First-principles data

formula; symmetry; system; functional; remark; ΔE_sub [eV]
YbNi₅; #191; Fe substituting for Ni (8-fold site), 1 out of 30; r2SCAN; doubtful: it includes the strain energy of another functional's geometry; 0.18
ordered ZrI₀.₅Br₂.₅; #38; Te substituting for I, 1 out of 4; LDA; doubtful: it includes the strain energy of another functional's geometry; 0.60